{"formula": "tetragonal KYCdN2", "sg": "P-4m2, No. 115", "xc": "MACE-MPA-0 (machine-learned potential)", "c44 [GPa]": 5.36, "Poisson's ratio (Hill)": 0.307}
{"formula": "trigonal InAlCO", "sg": "P3m1, No. 156", "xc": "MACE-MPA-0 (machine-learned potential)", "c44 [GPa]": 37.16}
{"formula": "Ga2TeSe", "sg": "P-6m2", "xc": "PBEsol+D3", "remark": "doubtful", "c44 [GPa]": 16.54, "Poisson's ratio (Hill)": 0.258}
{"formula": "rhombohedral InScO3", "sg": "R3c, No. 161", "xc": "MACE-MPA-0 (machine-learned potential)", "c44 [GPa]": 70.88}
{"formula": "rhombohedral ordered Sn0.5Ge0.25Si0.25", "sg": "R3m, No. 160", "xc": "PBEsol", "remark": "doubtful", "c44 [GPa]": 28.69, "Poisson's ratio (Hill)": 0.268, "empirically estimated Vickers hardness [GPa]": 4.772, "aggregate compressional wave velocity V_P [km s⁻¹]": 4.436, "transverse wave speed c_T in a polycrystalline solid [km s⁻¹]": 2.496, "Debye temperature (elastic) [K]": 273.4}
{"formula": "CoCuGa3", "sg": "P3m1", "xc": "SevenNet-0 (machine-learned potential)", "c44 [GPa]": 21.21, "Poisson's ratio (Hill)": 0.388, "aggregate compressional wave velocity V_P [km s⁻¹]": 4.362, "transverse wave speed c_T in a polycrystalline solid [km s⁻¹]": 1.864, "Debye temperature (elastic) [K]": 257.4}
{"formula": "hexagonal Ta3Co3Ge2Si", "sg": "P-62m, No. 189", "xc": "SevenNet-l3i5 (machine-learned potential)", "c44 [GPa]": 92.14, "largest normal-mode wavenumber at the simulation cell's Brillouin-zone center [1/cm]": 413.7}
{"formula": "hexagonal RbLi4La", "sg": "P6/mmm, No. 191", "xc": "PET-OMat-S (machine-learned potential)", "c44 [GPa]": 4.51}
{"formula": "tetragonal HfTi2N3", "sg": "I4/mmm, No. 139", "xc": "PET-MAD-S 1.6 (machine-learned potential)", "c44 [GPa]": 111.2, "Poisson's ratio (Hill)": 0.245, "aggregate compressional wave velocity V_P [km s⁻¹]": 7.183, "transverse wave speed c_T in a polycrystalline solid [km s⁻¹]": 4.173, "Debye temperature (elastic) [K]": 631.9}
{"formula": "trigonal PdNi2", "sg": "P-3m1, No. 164", "xc": "EAM (force field)", "c44 [GPa]": 46.98}
{"formula": "rhombohedral Zr3Si3N8", "sg": "R3, No. 146", "xc": "SevenNet-l3i5+D3(BJ) (machine-learned potential)", "c44 [GPa]": 61.96, "Poisson's ratio (Hill)": 0.294}
{"formula": "hexagonal Co5Cu", "sg": "P-62m, No. 189", "xc": "MACE-MPA-0 (machine-learned potential)", "c44 [GPa]": 65.63, "Poisson's ratio (Hill)": 0.306}